Simulation summary

At the DFT-r2SCAN level, Zr8Cu in I4/mmm shows an average Bader charge of Zr of 0.17 e and an average Bader charge of Cu of -1.32 e.
At the r²SCAN+U+rVV10 level, CsTiGeI6 in C2 shows a me* (DOS) of 5.2 mₑ, a conduction-band effective DOS at room temperature of 3e+20 cm^-3, an E(next same-spin CB) − E(lowest CB) of 0.07 eV, a spin splitting between the conduction band edges of 0.74 eV, a mh of 2.0 mₑ and a mdh* of 1.7 mₑ.